amorphous phase of InGaZnO₄ (270 K/ps quench), In atom (with a share of the trapped electrons; neighbours O at 2.06, 2.15 and 2.23 Å; nearest metal Ga at 2.57 Å; 3.79 Å from the defect) at interstitial H (charge -1; as a hydroxyl; nearest metals Zn at 2.6 Å, Zn at 2.7 Å, Zn at 2.8 Å, In at 2.9 Å and In at 3.3 Å) by r²SCAN (remark: such values missed their lab check, which had only other elements; a learned potential made the glass; metals trap two of the electrons, and in HSE06 such forms are almost never as stable as charge +1; includes a lasting rearrangement of the glass) => nuclear quadrupole interaction constant C_Q(¹¹⁵In) -352 MHz, asymmetry parameter of the nuclear quadrupole interaction 0.34
non-crystalline HfO₂ with 6.7 surface OH groups per square nanometer, full inhibitor layer of (dimethylamino)trimethylsilane (bound by SiMe3(NMe2) + H* → SiC3H9* + C2H7N), 2.5 molecules per nm² in a 1.19 nm² surface cell by r²SCAN+rVV10 (remark: one patch of a glass that a learned potential made; sensitive to the site) => maximum gap diameter in the layer after loss of its most weakly bound molecule 5.1 angstrom, fraction of surface area covered by the molecules' vdW spheres 0.76, maximum opening diameter 3.5 angstrom, mean height of the topmost atoms of the molecules above the surface 3.5 angstrom